Calculated properties

rev-vdW-DF2 predicts that a bilayer of HfSSe (S-Hf-Se from the bottom) on GaSe in AbbA CaB stacking (sites lettered from the bottom, anions in capitals, strained to a common lattice) (remark: not checked against measurements; sensitive to the choice of valence shells) has a relative energy (AbbA BcA stacking taken as zero) of 13.57 meV per unit cell and a vertical distance between the nearest atomic planes of adjacent layers of 3.163 Å.